Computed values

ωB97M-V//ωB97X-D3(BJ) predicts that the gas-phase dissociation TaCl4(dmp) → TaCl4 + dmp (dmp: 3-dimethylaminopropyl) (remark: not checked against measurements) has a dissociation energy at 0 K of 3.21 eV.

B2GP-PLYP-D3(BJ)//ωB97X-D3(BJ) predicts that IrH(CO)3 → IrH(CO)2 + CO (gas phase) (remark: not checked against measurements) has a dissociation energy at 0 K of 2.06 eV.

r²SCAN-D4//ωB97X-D3(BJ) gives the gas-phase dissociation GeH2Me2 → GeH2Me + CH3 (remark: not checked against measurements) a dissociation energy at 0 K of 3.10 eV.

PBE0-D3(BJ)//ωB97X-D3(BJ) predicts that H atom loss from gaseous CrH2 to form CrH (remark: not checked against measurements) has a dissociation energy at 0 K of 1.95 eV.